Simulation summary

- TiO2 [P3121], +2% biaxial strain in the (0001) plane: Buckingham (force field) energy relative to the unstrained structure 1.915 meV per atom, average in-plane stress (tensile positive) 0.726 GPa
- MoTe4W [P-6m2], biaxially strained by +0.5% in the (0001) plane: rev-vdW-DF2 strain perpendicular to the (0001) plane -0.229 %
- HfO8Sn3 [P2]: SevenNet-0 (machine-learned potential) average volume per atom 12.4 A^3/atom
- Ga3InP4 [R3m], biaxially strained by +1.6% in the (11-20) plane: GFN1-xTB (tight binding) average volume per atom 23.7 A^3/atom
- Se2Si [Ibam], -1.2% uniaxial deformation along [001]: PBE+D3(BJ) computed lowest direct bandgap 1.710 eV
- Cu2ZnSnO4 [P4mm], at 4.5 GPa: PBE+D3(BJ)+U computed energy band gap 0.00 eV
- GaN5Sc4 [C2/m]: r2SCAN computed lowest direct bandgap 1.654 eV
- CHf3N2 [P21/m], biaxially strained by +1% in the (001) plane: BLYP D(E) averaged from about 0.4 eV below to about 0.4 eV above EF 0.259 states/eV per atom